Computed values

With r2SCAN meta-GGA, we obtain for NbMn4P2 [P42/mnm] an atomic volume of 11.6 Å³/atom. With r2SCAN+D4, we obtain for neutral As on the Cu site in CsRb3Cu2As2 (cesium rubidium copper arsenide) [Pm] (32-atom cell, from the pure elements) an energy of formation of -0.01 eV. Calculations on a (001)-oriented surface of Au6CuIn2 intermetallic [P42/mnm] (6.0 Å film) with GGA-PBEsol yield a theoretical band gap Eg of 0.00 eV. With HSE06 hybrid DFT, we obtain for the (110) surface of Ag8In3 [C2/m] (3.7 Å film) a vacuum work function of 4.06 eV. Calculations on YNi2Ga intermetallic [P63/mmc] with GGA-PBEsol yield an electronic DOS in a window of about ±0.4 eV centered on the Fermi energy of 0.599 states/eV per atom. Calculations on a neutral Al vacancy (site 1 of 2) in InAl3Sb4 [I-42m] (32-atom cell) with r2SCAN meta-GGA yield a mean outward displacement of first-shell atoms from the defect site of -0.183 angstrom and a maximum host-atom displacement of 0.204 angstrom. With r2SCAN meta-GGA, we obtain for neutral Ga on the C site in Nb4GaC2 (niobium gallium carbide) [R-3m] (28-atom cell) an electronic DOS in a window of about ±0.4 eV centered on the Fermi energy of 0.464 states/eV per atom. With r2SCAN meta-GGA, we obtain for a Pd atom occupying a Cu lattice site in AgCu2PS4 [Pmn21] (12.5% Pd) a total magnetic moment per cell of 1 μB and a highest spin moment of any atom of 0.433 μB. Calculations on neutral interstitial O in AlB4N5 [I-4] (30-atom cell, from the pure elements) with WC (remark: doubtful: it includes the strain energy of another functional's geometry) yield an energy of formation of 3.64 eV. With GGA-PBEsol, we obtain for Ca4MgZn3 [I4/mmm] an E_form of -0.16 eV per atom. Calculations on a neutral As vacancy (site 2 of 7) in Ga2Al5As7 [R3m] (42-atom cell, from the pure elements) with DFT-LDA (remark: doubtful: it includes the strain energy of another functional's geometry) yield an energy of formation of 3.50 eV. With r2SCAN+SOC, we obtain for neutral interstitial H in IrZnGa4 intermetallic [I4/mcm] (24-atom cell) an electronic DOS in a window of about ±0.4 eV centered on the Fermi energy of 0.352 states/eV per atom. With GAM, we obtain for a (10-10)-oriented surface of D019 Fe3Ga (8.8 Å film) a vacuum work function of 4.44 eV. Calculations on neutral Y on the In site in Y3PdAuAgIn3 [P3] (27-atom cell, from the pure elements) with GGA-PBEsol yield an energy of formation of 0.93 eV. With HSE06 hybrid DFT, we obtain for an Al atom occupying a Li lattice site in MgLi3 intermetallic [Pm-3m] (1 in 24) an electronic DOS in a window of about ±0.4 eV centered on the Fermi energy of 0.328 states/eV per atom. With r2SCAN meta-GGA, we obtain for a (11-20)-oriented surface of Bi2SbTe [R-3m] (11.5 Å film) (remark: doubtful) a vacuum work function of 4.29 eV. With GGA-PBEsol, we obtain for neutral Rh on the Ir site in TaMnIrRh intermetallic [I-4m2] (32-atom cell) a mean outward displacement of first-shell atoms from the defect site of 0.000 angstrom and a maximum host-atom displacement of 0.013 angstrom. Calculations on a (10-10)-oriented surface of TiNb2Mo4Al intermetallic [R-3m] (6.5 Å film) with r2SCAN meta-GGA yield an electronic DOS in a window of about ±0.2 eV centered on the Fermi energy of 1.097 states/eV per atom. Calculations on a sheet of TeSe2 [C2] (5 layers) with HSE06+D3 (remark: doubtful) yield a directionally averaged hole effective mass (harmonic mean) of 0.438 m_0. With GGA-PBEsol, we obtain for Zr3Zn4In2 intermetallic [C2/m] an electronic DOS in a window of about ±0.2 eV centered on the Fermi energy of 0.452 states/eV per atom. With PET-OMat-S (machine-learned potential), we obtain for an Ag atom occupying a Pd lattice site in Ca2PdCuP2 (calcium palladium copper phosphide) [P-6m2] (1 in 4) a substitutional energy of 1.00 eV. With HSE06 hybrid DFT, we obtain for Li6Ac2AsP3 [Cm] an E_form of -1.11 eV per atom. Calculations on the (11-20) surface of SrCoNi2 [R-3m] (8.0 Å film) with mBEEF yield a net magnetization of 0.72 μB/atom. With GGA-PBEsol, we obtain for Sr6As3P [Cm] a directionally averaged hole effective mass (harmonic mean) of 0.283 m_0 and an enthalpy of mixing ΔH_mix from the P-3m1 end members Sr3P2 and Sr3As2 of 2.027 meV per atom.